Computed values

formula & space group & theory & energy above hull [meV/atom] & density [g/cm³] \\
\hline
tetragonal Cd$_{2}$CuF$_{6}$ & P4$_{2}$/mnm & r2SCAN+U & 57 & 5.40 \\